Relaxed structures from a DFT study of the C40 VSi2(0001) / 7 O atoms per nm² / C40 VSi2(0001) junction

They can include metastable forms and reference structures, such as a clean host or a free molecule. Learned potentials proposed many of the starting structures, and made any amorphous part.

The stack (5 O, 78 Si and 39 V atoms, net moment 17.2 μB), relaxed in r2SCAN under constraints:
122
Lattice="9.0595 0 0 -4.5298 7.8458 0 0 0 35" pbc="T T F"
Si 3.397 0.685 6.5
Si 7.927 0.685 6.5
V 1.132 1.961 6.5
V 5.662 1.961 6.5
Si -1.132 3.238 6.5
Si 3.397 3.238 6.5
Si 1.132 4.608 6.5
Si 5.662 4.608 6.5
V -1.132 5.884 6.5
V 3.397 5.884 6.5
Si -3.397 7.161 6.5
Si 1.132 7.161 6.5
V 2.265 0 8.609
V 6.795 0 8.609
Si -0.027 1.323 8.609
Si 4.503 1.323 8.609
Si 2.292 2.6 8.609
Si 6.822 2.6 8.609
V 0 3.923 8.609
V 4.53 3.923 8.609
Si -2.292 5.246 8.609
Si 2.238 5.246 8.609
Si 0.027 6.523 8.609
Si 4.557 6.523 8.609
Si 6.863 1.3 10.712
Si 4.541 2.584 10.667
V -2.258 3.923 10.678
V 2.291 3.929 10.739
Si 4.566 5.243 10.672
Si -0.056 5.264 10.675
Si 2.211 6.539 10.704
V 4.52 0.008 10.781
Si 2.283 1.326 10.774
Si 0.004 2.601 10.757
Si -2.317 6.542 10.767
V 4.525 7.833 10.758
Si 1.075 4.674 12.707
V 3.396 5.892 12.711
V 5.712 1.898 12.756
Si 3.61 3.208 12.824
Si -1.17 3.263 12.803
Si 5.629 4.547 12.757
Si 7.968 0.702 12.934
V -1.171 5.854 12.884
Si 1.083 7.084 12.901
Si 3.332 0.709 12.956
V 1.11 2.019 12.964
Si -3.446 7.183 12.965
O 1.412 3.863 14.207
O 5.679 1.645 14.693
O 3.695 3.195 14.705
O 3.064 5.736 14.711
Si -2.561 5.317 14.853
V -2.268 7.815 15.146
V 2.185 7.825 15.109
Si 0.054 1.26 15.182
Si -0.118 6.538 15.173
Si 4.134 1.59 15.313
V -0.264 3.912 15.335
Si 4.562 6.454 15.304
Si 2.574 4.235 15.429
O -2.199 3.858 15.56
Si 2.19 1.434 17.213
V 4.466 0.042 17.349
Si -2.359 6.548 17.335
V 4.416 7.801 17.345
Si 6.715 1.311 17.429
Si -0.1 2.568 17.376
Si 4.431 5.159 17.43
Si -0.006 5.289 17.373
Si 2.159 6.514 17.432
Si 4.483 2.668 17.52
V 6.74 3.909 17.48
V 2.145 3.959 17.625
Si 3.292 0.703 19.447
Si 7.852 0.677 19.503
V 1.06 1.975 19.509
Si -1.197 3.238 19.546
V -1.231 5.902 19.504
Si -3.481 7.171 19.477
Si 1.036 7.205 19.511
V 5.592 1.964 19.585
Si 3.318 3.24 19.598
Si 5.585 4.619 19.569
Si 1.015 4.654 19.577
V 3.312 5.894 19.567
V 2.178 0.012 21.631
V 6.708 0.015 21.644
Si -0.11 1.328 21.634
Si 4.394 1.325 21.638
Si -2.363 5.265 21.649
Si -0.065 6.543 21.634
Si 4.488 6.543 21.64
Si 2.185 2.607 21.657
Si 6.744 2.612 21.657
V -0.087 3.934 21.659
V 4.448 3.938 21.668
Si 2.153 5.263 21.658
V 4.445 0.013 23.759
V 8.974 0.013 23.759
Si 2.207 1.336 23.759
Si 6.736 1.336 23.759
Si -0.112 2.613 23.759
Si 4.418 2.613 23.759
V 2.18 3.936 23.759
V 6.709 3.936 23.759
Si -0.058 5.259 23.759
Si 4.472 5.259 23.759
Si -2.377 6.536 23.759
Si 2.153 6.536 23.759
Si 3.312 0.698 25.868
Si 7.842 0.698 25.868
V 1.047 1.975 25.868
V 5.577 1.975 25.868
Si -1.218 3.251 25.868
Si 3.312 3.251 25.868
Si 1.047 4.621 25.868
Si 5.577 4.621 25.868
V -1.218 5.898 25.868
V 3.312 5.898 25.868
Si -3.483 7.174 25.868
Si 1.047 7.174 25.868

The stack (5 O, 78 Si and 39 V atoms, net moment 11.3 μB), relaxed in r2SCAN under constraints:
122
Lattice="9.0595 0 0 -4.5298 7.8458 0 0 0 35" pbc="T T F"
Si 3.397 0.685 6.5
Si 7.927 0.685 6.5
V 1.132 1.961 6.5
V 5.662 1.961 6.5
Si -1.132 3.238 6.5
Si 3.397 3.238 6.5
Si 1.132 4.608 6.5
Si 5.662 4.608 6.5
V -1.132 5.884 6.5
V 3.397 5.884 6.5
Si -3.397 7.161 6.5
Si 1.132 7.161 6.5
V 2.265 0 8.609
V 6.795 0 8.609
Si -0.027 1.323 8.609
Si 4.503 1.323 8.609
Si 2.292 2.6 8.609
Si 6.822 2.6 8.609
V 0 3.923 8.609
V 4.53 3.923 8.609
Si -2.292 5.246 8.609
Si 2.238 5.246 8.609
Si 0.027 6.523 8.609
Si 4.557 6.523 8.609
V 4.528 0.002 10.705
Si 2.277 1.327 10.737
Si 6.81 1.331 10.714
Si -0.02 2.601 10.744
Si 4.499 2.602 10.729
V -2.263 3.923 10.717
V 2.271 3.921 10.709
Si 0.023 5.239 10.718
Si 4.568 5.238 10.726
Si -2.285 6.53 10.719
Si 2.24 6.52 10.715
V 4.527 7.843 10.7
Si 3.423 0.712 12.814
Si 7.9 0.665 12.786
V 5.66 1.954 12.834
Si 1.153 4.612 12.812
V -1.141 5.88 12.821
V 3.401 5.888 12.804
Si -3.426 7.135 12.812
Si 1.117 7.151 12.819
V 1.143 1.969 12.924
Si -1.163 3.222 12.856
Si 3.433 3.271 12.862
Si 5.66 4.608 12.891
V -2.247 7.792 14.823
Si -0.118 1.228 14.916
V -0.07 4.005 14.905
Si 2.314 5.246 14.932
V 2.225 7.828 14.859
Si 2.34 2.669 14.992
Si -0.019 6.529 14.971
Si 4.503 6.53 15.049
Si 4.52 1.324 15.056
Si 6.758 2.569 15.074
V 4.559 3.953 15.099
Si -2.253 5.215 15.052
O 2.111 2.661 16.65
O -0.017 1.253 16.676
O 2.11 0.048 16.807
O -0.208 3.782 16.813
Si 1.167 7.361 16.947
Si 5.8 4.553 17.305
V 5.633 1.913 17.371
Si -1.004 2.469 17.423
V -0.717 5.589 17.394
V 3.457 5.794 17.391
Si 3.452 3.209 17.461
Si -3.999 7.641 17.506
Si 3.577 0.465 17.575
O 1.38 5.813 17.621
Si 5.82 0.537 19.488
Si 5.738 3.216 19.49
Si 3.499 4.43 19.539
V -3.296 5.788 19.526
Si 3.483 7.186 19.505
Si 1.217 0.62 19.612
V 3.544 1.865 19.631
Si 1.262 3.105 19.573
Si -0.95 4.348 19.563
V 1.264 5.726 19.574
Si -1.054 7.043 19.558
V 7.989 1.852 19.706
Si 2.373 1.201 21.702
Si 6.86 1.188 21.695
Si 0.168 2.479 21.704
Si 4.689 2.475 21.668
V -2.135 3.791 21.663
V 2.397 3.803 21.705
Si 0.09 5.123 21.679
Si 4.626 5.137 21.651
Si -2.132 6.383 21.664
Si 2.415 6.387 21.67
V -4.42 7.714 21.679
V 0.109 7.71 21.651
Si 0.14 1.196 23.787
Si 4.67 1.196 23.787
Si 2.351 2.472 23.787
Si 6.881 2.472 23.787
V 0.113 3.796 23.787
V 4.643 3.796 23.787
Si -2.125 5.119 23.787
Si 2.405 5.119 23.787
Si 0.086 6.395 23.787
Si 4.616 6.395 23.787
V -2.152 7.719 23.787
V 2.378 7.719 23.787
Si 1.246 0.558 25.895
Si 5.776 0.558 25.895
V -1.019 1.834 25.895
V 3.511 1.834 25.895
Si 1.246 3.111 25.895
Si 5.776 3.111 25.895
Si -1.019 4.481 25.895
Si 3.511 4.481 25.895
V -3.284 5.757 25.895
V 1.246 5.757 25.895
Si -1.019 7.034 25.895
Si 3.511 7.034 25.895

One of the parted halves (5 O, 45 Si and 23 V atoms), relaxed in r2SCAN with the first 24 atoms held:
73
Lattice="9.0595 0 0 -4.5298 7.8458 0 0 0 35" pbc="T T F"
V 4.445 0.013 23.759
V 8.974 0.013 23.759
Si 2.207 1.336 23.759
Si 6.736 1.336 23.759
Si -0.112 2.613 23.759
Si 4.418 2.613 23.759
V 2.18 3.936 23.759
V 6.709 3.936 23.759
Si -0.058 5.259 23.759
Si 4.472 5.259 23.759
Si -2.377 6.536 23.759
Si 2.153 6.536 23.759
Si 3.312 0.698 25.868
Si 7.842 0.698 25.868
V 1.047 1.975 25.868
V 5.577 1.975 25.868
Si -1.218 3.251 25.868
Si 3.312 3.251 25.868
Si 1.047 4.621 25.868
Si 5.577 4.621 25.868
V -1.218 5.898 25.868
V 3.312 5.898 25.868
Si -3.483 7.174 25.868
Si 1.047 7.174 25.868
O -3.588 7.015 14.245
O 5.889 1.506 14.451
O 4.252 3.703 14.52
O 2.943 5.976 14.544
Si 4.157 6.969 15.208
Si 5.463 2.859 15.251
O 6.808 3.826 15.298
Si 2.999 4.463 15.322
V 6.373 0.054 15.421
Si 1.399 2.4 15.353
Si -0.263 6.504 15.373
V -2.379 7.796 15.356
V -0.427 4.018 15.506
Si 6.734 1.332 17.446
Si 2.25 1.364 17.383
Si -0.096 2.556 17.402
Si 4.448 2.596 17.418
V 6.73 3.909 17.421
Si 4.413 5.254 17.399
Si -2.386 6.496 17.379
V 4.382 7.811 17.402
V 4.465 0.017 17.453
V 2.148 3.939 17.48
Si -0.065 5.294 17.458
Si 2.127 6.473 17.479
Si 3.304 0.693 19.542
Si 7.842 0.678 19.537
V 1.046 1.976 19.52
V 5.578 1.981 19.544
Si -1.212 3.259 19.531
Si 3.318 3.263 19.544
Si 5.579 4.617 19.542
V -1.231 5.91 19.539
Si -3.48 7.182 19.506
Si 1.048 7.189 19.548
Si 1.041 4.622 19.561
V 3.321 5.896 19.557
V 2.182 0.013 21.647
Si -0.106 1.337 21.645
Si 2.203 2.612 21.646
Si 6.742 2.611 21.649
Si 4.481 6.537 21.647
V 6.711 0.013 21.656
Si 4.42 1.339 21.651
V -0.085 3.932 21.658
V 4.447 3.935 21.657
Si -2.375 5.259 21.65
Si 2.157 5.262 21.658
Si -0.061 6.535 21.654

One of the parted halves (5 O, 46 Si and 23 V atoms), relaxed in r2SCAN with the first 24 atoms held:
74
Lattice="9.0595 0 0 -4.5298 7.8458 0 0 0 35" pbc="T T F"
V 4.445 0.013 23.759
V 8.974 0.013 23.759
Si 2.207 1.336 23.759
Si 6.736 1.336 23.759
Si -0.112 2.613 23.759
Si 4.418 2.613 23.759
V 2.18 3.936 23.759
V 6.709 3.936 23.759
Si -0.058 5.259 23.759
Si 4.472 5.259 23.759
Si -2.377 6.536 23.759
Si 2.153 6.536 23.759
Si 3.312 0.698 25.868
Si 7.842 0.698 25.868
V 1.047 1.975 25.868
V 5.577 1.975 25.868
Si -1.218 3.251 25.868
Si 3.312 3.251 25.868
Si 1.047 4.621 25.868
Si 5.577 4.621 25.868
V -1.218 5.898 25.868
V 3.312 5.898 25.868
Si -3.483 7.174 25.868
Si 1.047 7.174 25.868
O 5.337 0.933 14.047
O 1.406 3.928 14.103
O -3.842 7.452 14.149
O 3.686 5.331 14.393
O 3.747 2.807 14.506
Si 3.871 1.216 14.814
Si 3.858 6.876 14.913
Si 2.821 4.063 14.995
V 6.351 0.281 15.324
Si -0.116 6.526 15.341
V -2.466 7.581 15.286
V 0.241 3.99 15.421
Si -2.034 5.125 15.44
Si -0.965 1.854 15.606
Si 2.242 1.376 17.185
Si 2.203 6.506 17.342
V 4.471 0.073 17.42
Si 4.439 2.673 17.422
Si 4.413 5.202 17.374
Si -2.44 6.477 17.431
V 4.407 7.808 17.423
Si 6.655 1.352 17.48
Si 0.015 2.661 17.522
V 6.751 3.902 17.487
V 2.147 3.974 17.456
Si -0.055 5.328 17.464
Si 3.288 0.708 19.475
Si 7.853 0.677 19.52
Si 3.317 3.263 19.537
Si 5.556 4.625 19.528
V -1.233 5.895 19.546
Si -3.492 7.181 19.524
Si 1.052 7.182 19.507
V 1.073 1.961 19.551
V 5.572 1.982 19.577
Si -1.218 3.253 19.566
Si 1.063 4.629 19.552
V 3.309 5.913 19.573
V 2.18 0.017 21.643
V 6.71 0.015 21.645
Si -0.109 1.334 21.647
Si 4.398 1.325 21.641
Si -2.379 5.256 21.648
Si -0.06 6.544 21.639
Si 2.208 2.618 21.655
Si 6.731 2.61 21.663
V -0.083 3.936 21.655
V 4.444 3.934 21.657
Si 2.156 5.264 21.659
Si 4.478 6.539 21.651

One of the parted halves (1 O, 32 Si and 16 V atoms), relaxed in r2SCAN with the first 24 atoms held:
49
Lattice="9.0595 0 0 -4.5298 7.8458 0 0 0 35" pbc="T T F"
Si 3.397 0.685 6.5
Si 7.927 0.685 6.5
V 1.132 1.961 6.5
V 5.662 1.961 6.5
Si -1.132 3.238 6.5
Si 3.397 3.238 6.5
Si 1.132 4.608 6.5
Si 5.662 4.608 6.5
V -1.132 5.884 6.5
V 3.397 5.884 6.5
Si -3.397 7.161 6.5
Si 1.132 7.161 6.5
V 2.265 0 8.609
V 6.795 0 8.609
Si -0.027 1.323 8.609
Si 4.503 1.323 8.609
Si 2.292 2.6 8.609
Si 6.822 2.6 8.609
V 0 3.923 8.609
V 4.53 3.923 8.609
Si -2.292 5.246 8.609
Si 2.238 5.246 8.609
Si 0.027 6.523 8.609
Si 4.557 6.523 8.609
Si 2.307 1.324 10.742
Si 6.81 1.332 10.744
Si -0.038 2.604 10.742
Si 4.479 2.598 10.711
V 6.79 3.922 10.696
V 2.282 3.952 10.722
Si 0.027 5.239 10.698
Si 4.571 5.241 10.707
Si -2.291 6.523 10.742
Si 2.22 6.536 10.703
V -0.01 7.84 10.695
V 4.512 7.83 10.702
V -1.097 5.816 12.744
V 3.451 6.009 12.676
V 1.152 1.97 12.773
V 5.586 1.974 12.752
Si 3.411 0.521 12.89
Si 7.987 0.694 12.895
Si -1.249 3.244 12.88
Si 3.47 3.425 12.91
Si 5.702 4.622 12.901
Si 1.173 4.67 12.889
Si -3.405 7.268 12.904
Si 1.177 7.278 12.892
O 1.948 3.395 13.949

One of the parted halves (4 O, 46 Si and 23 V atoms), relaxed in r2SCAN with the first 24 atoms held:
73
Lattice="9.0595 0 0 -4.5298 7.8458 0 0 0 35" pbc="T T F"
V 4.445 0.013 23.759
V 8.974 0.013 23.759
Si 2.207 1.336 23.759
Si 6.736 1.336 23.759
Si -0.112 2.613 23.759
Si 4.418 2.613 23.759
V 2.18 3.936 23.759
V 6.709 3.936 23.759
Si -0.058 5.259 23.759
Si 4.472 5.259 23.759
Si -2.377 6.536 23.759
Si 2.153 6.536 23.759
Si 3.312 0.698 25.868
Si 7.842 0.698 25.868
V 1.047 1.975 25.868
V 5.577 1.975 25.868
Si -1.218 3.251 25.868
Si 3.312 3.251 25.868
Si 1.047 4.621 25.868
Si 5.577 4.621 25.868
V -1.218 5.898 25.868
V 3.312 5.898 25.868
Si -3.483 7.174 25.868
Si 1.047 7.174 25.868
O 1.552 3.845 14.078
O -3.721 7.466 14.12
O 3.818 5.289 14.416
O 3.919 2.723 14.552
Si 4.024 6.848 14.91
Si 2.956 3.991 14.973
Si 4.151 1.164 15.06
Si -0.022 6.606 15.198
V -2.382 7.58 15.313
V 6.448 0.211 15.436
Si 7.329 2.576 15.441
V 0.385 4.001 15.397
Si -1.902 5.103 15.46
Si 2.223 1.365 17.192
Si 2.168 6.49 17.324
V 4.488 0.074 17.41
Si -0.058 2.566 17.384
V 2.116 3.946 17.434
Si 4.401 5.195 17.405
Si -0.093 5.316 17.446
Si -2.465 6.447 17.425
V 4.401 7.786 17.407
Si 6.747 1.368 17.484
Si 4.439 2.678 17.458
V 6.71 3.925 17.549
Si 3.285 0.708 19.475
Si 7.864 0.674 19.533
V 1.067 1.974 19.533
Si -1.188 3.233 19.543
Si 3.298 3.273 19.54
Si 1.048 4.626 19.542
Si -3.488 7.195 19.517
Si 1.052 7.184 19.501
V 5.579 1.988 19.576
Si 5.546 4.631 19.566
V -1.237 5.896 19.555
V 3.297 5.921 19.564
V 2.182 0.013 21.644
V 6.713 0.014 21.647
Si -0.102 1.336 21.648
Si 4.4 1.326 21.64
Si 2.203 2.612 21.65
Si -0.058 6.546 21.638
Si 4.478 6.538 21.65
Si 6.739 2.614 21.655
V -0.082 3.937 21.657
V 4.438 3.932 21.661
Si -2.374 5.256 21.657
Si 2.15 5.263 21.655

One of the parted halves (32 Si and 16 V atoms), relaxed in r2SCAN with the first 24 atoms held:
48
Lattice="9.0595 0 0 -4.5298 7.8458 0 0 0 35" pbc="T T F"
Si 3.397 0.685 6.5
Si 7.927 0.685 6.5
V 1.132 1.961 6.5
V 5.662 1.961 6.5
Si -1.132 3.238 6.5
Si 3.397 3.238 6.5
Si 1.132 4.608 6.5
Si 5.662 4.608 6.5
V -1.132 5.884 6.5
V 3.397 5.884 6.5
Si -3.397 7.161 6.5
Si 1.132 7.161 6.5
V 2.265 0 8.609
V 6.795 0 8.609
Si -0.027 1.323 8.609
Si 4.503 1.323 8.609
Si 2.292 2.6 8.609
Si 6.822 2.6 8.609
V 0 3.923 8.609
V 4.53 3.923 8.609
Si -2.292 5.246 8.609
Si 2.238 5.246 8.609
Si 0.027 6.523 8.609
Si 4.557 6.523 8.609
V 0 0 10.695
V 4.53 0 10.694
Si 2.297 1.324 10.727
Si 6.826 1.325 10.728
Si -0.032 2.599 10.728
Si 4.497 2.6 10.727
V -2.265 3.923 10.695
V 2.265 3.923 10.693
Si 0.033 5.247 10.727
Si 4.56 5.247 10.728
Si -2.295 6.521 10.728
Si 2.232 6.522 10.728
V 1.131 1.954 12.746
V 5.661 1.968 12.746
V -1.129 5.882 12.747
V 3.395 5.888 12.746
Si 3.418 0.614 12.88
Si 7.946 0.619 12.881
Si -1.154 3.304 12.881
Si 3.374 3.308 12.88
Si 1.151 4.528 12.88
Si 5.688 4.552 12.88
Si -3.42 7.219 12.881
Si 1.117 7.242 12.88

One of the parted halves (5 O, 46 Si and 23 V atoms), relaxed in r2SCAN with the first 24 atoms held:
74
Lattice="9.0595 0 0 -4.5298 7.8458 0 0 0 35" pbc="T T F"
V 4.445 0.013 23.759
V 8.974 0.013 23.759
Si 2.207 1.336 23.759
Si 6.736 1.336 23.759
Si -0.112 2.613 23.759
Si 4.418 2.613 23.759
V 2.18 3.936 23.759
V 6.709 3.936 23.759
Si -0.058 5.259 23.759
Si 4.472 5.259 23.759
Si -2.377 6.536 23.759
Si 2.153 6.536 23.759
Si 3.312 0.698 25.868
Si 7.842 0.698 25.868
V 1.047 1.975 25.868
V 5.577 1.975 25.868
Si -1.218 3.251 25.868
Si 3.312 3.251 25.868
Si 1.047 4.621 25.868
Si 5.577 4.621 25.868
V -1.218 5.898 25.868
V 3.312 5.898 25.868
Si -3.483 7.174 25.868
Si 1.047 7.174 25.868
O 5.485 0.951 14.164
O 1.026 3.68 14.231
O 0.876 0.764 14.258
O 3.576 2.691 14.428
Si 4.096 1.224 15.02
Si 2.392 3.581 15.121
Si -0.382 1.207 15.294
O -2.257 4.056 15.278
Si -0.311 6.5 15.305
V -2.49 7.828 15.335
V 6.459 0.105 15.408
V -0.37 3.904 15.385
Si 3.346 5.837 15.433
Si -3.143 5.473 15.488
Si 2.248 1.444 17.278
V 4.507 0.084 17.376
Si 6.737 1.42 17.396
Si -0.078 2.563 17.371
Si 4.484 2.665 17.43
V 6.721 3.948 17.428
Si -0.04 5.289 17.398
V 2.205 4.002 17.471
Si 4.445 5.17 17.496
Si 2.147 6.535 17.483
Si -2.329 6.604 17.467
V 4.438 7.819 17.459
Si 3.296 0.703 19.5
Si 7.832 0.695 19.516
V 1.058 1.969 19.508
Si 3.32 3.246 19.538
Si -1.206 3.251 19.522
Si 1.039 4.623 19.543
V -1.227 5.883 19.542
Si -3.489 7.173 19.541
Si 1.021 7.201 19.547
V 5.58 1.971 19.567
Si 5.607 4.6 19.573
V 3.311 5.903 19.583
V 2.181 0.016 21.65
V 6.711 0.015 21.65
Si -0.105 1.336 21.637
Si 4.406 1.334 21.646
Si 2.197 2.611 21.646
Si 6.744 2.612 21.653
V -0.085 3.936 21.652
V 4.443 3.935 21.661
Si -2.369 5.265 21.659
Si 2.148 5.258 21.657
Si -0.066 6.537 21.652
Si 4.476 6.538 21.66

One of the parted halves (33 Si and 16 V atoms), relaxed in r2SCAN with the first 24 atoms held:
49
Lattice="9.0595 0 0 -4.5298 7.8458 0 0 0 35" pbc="T T F"
Si 3.397 0.685 6.5
Si 7.927 0.685 6.5
V 1.132 1.961 6.5
V 5.662 1.961 6.5
Si -1.132 3.238 6.5
Si 3.397 3.238 6.5
Si 1.132 4.608 6.5
Si 5.662 4.608 6.5
V -1.132 5.884 6.5
V 3.397 5.884 6.5
Si -3.397 7.161 6.5
Si 1.132 7.161 6.5
V 2.265 0 8.609
V 6.795 0 8.609
Si -0.027 1.323 8.609
Si 4.503 1.323 8.609
Si 2.292 2.6 8.609
Si 6.822 2.6 8.609
V 0 3.923 8.609
V 4.53 3.923 8.609
Si -2.292 5.246 8.609
Si 2.238 5.246 8.609
Si 0.027 6.523 8.609
Si 4.557 6.523 8.609
V 0.01 0.005 10.692
V 4.548 0.007 10.695
Si 2.306 1.32 10.714
Si 6.837 1.313 10.69
Si -0.041 2.611 10.691
Si 4.489 2.603 10.713
V 2.246 3.916 10.695
V 6.785 3.918 10.691
Si 0.005 5.266 10.747
Si 2.26 6.503 10.747
Si 4.578 5.252 10.763
Si -2.313 6.517 10.763
V 5.657 1.865 12.69
V 1.139 2.059 12.691
Si 7.913 0.69 12.843
Si -1.118 3.234 12.844
V -1.186 5.918 12.831
V 3.451 5.853 12.831
Si 3.438 0.671 12.885
Si 3.358 3.253 12.884
Si 5.649 4.287 12.914
Si 1.156 4.634 12.877
Si 1.109 7.137 12.877
Si -3.384 7.483 12.914
Si -3.397 5.885 14.538

One of the parted halves (5 O, 45 Si and 23 V atoms), relaxed in r2SCAN with the first 24 atoms held:
73
Lattice="9.0595 0 0 -4.5298 7.8458 0 0 0 35" pbc="T T F"
V 4.445 0.013 23.759
V 8.974 0.013 23.759
Si 2.207 1.336 23.759
Si 6.736 1.336 23.759
Si -0.112 2.613 23.759
Si 4.418 2.613 23.759
V 2.18 3.936 23.759
V 6.709 3.936 23.759
Si -0.058 5.259 23.759
Si 4.472 5.259 23.759
Si -2.377 6.536 23.759
Si 2.153 6.536 23.759
Si 3.312 0.698 25.868
Si 7.842 0.698 25.868
V 1.047 1.975 25.868
V 5.577 1.975 25.868
Si -1.218 3.251 25.868
Si 3.312 3.251 25.868
Si 1.047 4.621 25.868
Si 5.577 4.621 25.868
V -1.218 5.898 25.868
V 3.312 5.898 25.868
Si -3.483 7.174 25.868
Si 1.047 7.174 25.868
O -1.077 7.265 14.124
O 2.677 3.585 14.175
O 3.193 6.255 14.519
O 0.724 5.332 14.584
Si 2.322 4.92 15.134
Si 0.223 6.95 15.088
Si -0.02 1.376 15.238
V 2.266 0.027 15.341
Si 2.136 2.478 15.319
Si 4.732 6.554 15.374
V 6.993 0.054 15.492
V -0.364 3.931 15.512
O -2.066 3.989 15.493
Si 4.436 5.122 17.28
V 4.447 0.003 17.402
Si 2.314 1.372 17.43
Si -0.083 2.559 17.448
Si 4.501 2.634 17.406
V 2.14 3.942 17.426
V 6.742 3.91 17.37
Si -2.423 6.528 17.398
Si 2.139 6.478 17.405
V 8.889 0.005 17.453
Si 6.62 1.373 17.487
Si -0.065 5.306 17.471
Si 3.332 0.682 19.543
V 1.059 1.975 19.542
Si 3.325 3.247 19.514
Si -1.227 3.27 19.54
Si 1.052 4.606 19.538
Si 5.568 4.62 19.529
V -1.229 5.902 19.547
V 3.323 5.906 19.511
Si -3.477 7.186 19.518
Si 1.044 7.188 19.524
Si 7.833 0.71 19.552
V 5.574 1.984 19.615
V 2.173 0.011 21.65
Si 2.211 2.617 21.645
Si 2.163 5.266 21.641
Si -0.057 6.532 21.648
Si 4.471 6.534 21.641
V 6.709 0.012 21.654
Si -0.102 1.335 21.652
Si 4.411 1.335 21.668
Si 6.748 2.616 21.667
V -0.079 3.939 21.653
V 4.452 3.932 21.655
Si -2.38 5.262 21.651

One of the parted halves (1 O, 32 Si and 16 V atoms), relaxed in r2SCAN with the first 24 atoms held:
49
Lattice="9.0595 0 0 -4.5298 7.8458 0 0 0 35" pbc="T T F"
Si 3.397 0.685 6.5
Si 7.927 0.685 6.5
V 1.132 1.961 6.5
V 5.662 1.961 6.5
Si -1.132 3.238 6.5
Si 3.397 3.238 6.5
Si 1.132 4.608 6.5
Si 5.662 4.608 6.5
V -1.132 5.884 6.5
V 3.397 5.884 6.5
Si -3.397 7.161 6.5
Si 1.132 7.161 6.5
V 2.265 0 8.609
V 6.795 0 8.609
Si -0.027 1.323 8.609
Si 4.503 1.323 8.609
Si 2.292 2.6 8.609
Si 6.822 2.6 8.609
V 0 3.923 8.609
V 4.53 3.923 8.609
Si -2.292 5.246 8.609
Si 2.238 5.246 8.609
Si 0.027 6.523 8.609
Si 4.557 6.523 8.609
V 0.022 0.007 10.717
Si 2.294 1.307 10.737
Si 6.822 1.315 10.708
Si -0.046 2.613 10.699
Si 4.479 2.6 10.74
V -2.266 3.924 10.686
V 2.267 3.926 10.692
Si 0.038 5.25 10.71
Si 4.587 5.238 10.729
Si -2.313 6.523 10.737
Si 2.256 6.515 10.718
V 0.003 7.842 10.727
V 5.636 1.876 12.737
V 1.098 2.031 12.69
V -1.165 5.822 12.736
V 3.473 5.914 12.742
Si 7.908 0.691 12.885
Si -1.169 3.299 12.877
Si 3.335 3.356 12.924
Si 5.66 4.41 12.895
Si 1.104 4.581 12.86
Si 1.233 7.179 12.864
Si 3.404 0.84 12.965
Si -3.544 7.421 13.098
O -1.822 7.302 13.822

One of the parted halves (4 O, 46 Si and 23 V atoms), relaxed in r2SCAN with the first 24 atoms held:
73
Lattice="9.0595 0 0 -4.5298 7.8458 0 0 0 35" pbc="T T F"
V 4.445 0.013 23.759
V 8.974 0.013 23.759
Si 2.207 1.336 23.759
Si 6.736 1.336 23.759
Si -0.112 2.613 23.759
Si 4.418 2.613 23.759
V 2.18 3.936 23.759
V 6.709 3.936 23.759
Si -0.058 5.259 23.759
Si 4.472 5.259 23.759
Si -2.377 6.536 23.759
Si 2.153 6.536 23.759
Si 3.312 0.698 25.868
Si 7.842 0.698 25.868
V 1.047 1.975 25.868
V 5.577 1.975 25.868
Si -1.218 3.251 25.868
Si 3.312 3.251 25.868
Si 1.047 4.621 25.868
Si 5.577 4.621 25.868
V -1.218 5.898 25.868
V 3.312 5.898 25.868
Si -3.483 7.174 25.868
Si 1.047 7.174 25.868
O 1.467 4.121 14.062
O 5.659 1.221 14.45
O 3.906 3.216 14.508
O 3.361 5.938 14.507
Si 4.131 1.638 15.018
Si 2.819 4.362 15.011
V 6.679 0.029 15.304
Si 0.171 1.236 15.291
Si 4.668 6.617 15.34
V 0.319 3.954 15.413
Si -2.051 5.251 15.434
Si 0.027 6.537 15.39
V -2.213 7.757 15.409
Si 2.21 1.434 17.276
Si 6.713 1.38 17.35
V 4.431 0.058 17.449
Si -0.145 2.537 17.38
Si 4.511 2.648 17.4
V 2.105 3.98 17.43
Si 4.411 5.136 17.357
Si 2.16 6.52 17.408
V 6.74 3.92 17.49
Si -0.07 5.272 17.465
Si -2.377 6.525 17.479
V 4.434 7.797 17.473
Si 3.284 0.72 19.498
Si 7.818 0.699 19.507
V 1.055 1.971 19.523
Si -1.202 3.247 19.549
Si 3.316 3.261 19.524
Si 1.054 4.615 19.547
Si 5.569 4.627 19.53
V 3.316 5.913 19.548
Si 1.048 7.185 19.522
V 5.576 1.973 19.562
V -1.222 5.897 19.56
Si -3.482 7.177 19.563
V 6.709 0.014 21.648
Si -0.111 1.332 21.639
Si 4.408 1.331 21.642
Si 2.203 2.616 21.644
Si -0.058 6.544 21.649
V 2.181 0.017 21.654
Si 6.734 2.614 21.653
V -0.085 3.936 21.658
V 4.444 3.933 21.657
Si -2.38 5.257 21.653
Si 2.156 5.261 21.651
Si 4.467 6.534 21.654

One of the parted halves (33 Si and 16 V atoms, net moment 12.8 μB), relaxed in r2SCAN with the first 24 atoms held:
49
Lattice="9.0595 0 0 -4.5298 7.8458 0 0 0 35" pbc="T T F"
Si 3.397 0.685 6.5
Si 7.927 0.685 6.5
V 1.132 1.961 6.5
V 5.662 1.961 6.5
Si -1.132 3.238 6.5
Si 3.397 3.238 6.5
Si 1.132 4.608 6.5
Si 5.662 4.608 6.5
V -1.132 5.884 6.5
V 3.397 5.884 6.5
Si -3.397 7.161 6.5
Si 1.132 7.161 6.5
V 2.265 0 8.609
V 6.795 0 8.609
Si -0.027 1.323 8.609
Si 4.503 1.323 8.609
Si 2.292 2.6 8.609
Si 6.822 2.6 8.609
V 0 3.923 8.609
V 4.53 3.923 8.609
Si -2.292 5.246 8.609
Si 2.238 5.246 8.609
Si 0.027 6.523 8.609
Si 4.557 6.523 8.609
V 4.538 0.003 10.686
Si 2.294 1.329 10.718
Si 6.842 1.311 10.715
Si -0.046 2.615 10.714
Si 4.499 2.598 10.717
V -2.267 3.93 10.712
V 2.256 3.925 10.686
Si 0.02 5.259 10.74
Si 2.247 6.512 10.739
V -4.528 7.842 10.713
Si 4.574 5.242 10.757
Si -2.307 6.531 10.756
Si 3.432 0.664 12.848
V 5.656 1.884 12.757
V 1.139 2.049 12.759
Si 3.365 3.272 12.847
V -1.164 5.892 12.838
V 3.433 5.885 12.838
Si 7.926 0.668 12.857
Si -1.131 3.263 12.857
Si 5.645 4.336 12.924
Si 1.163 4.594 12.854
Si 1.104 7.183 12.854
Si -3.378 7.443 12.923
Si -3.39 5.891 14.583
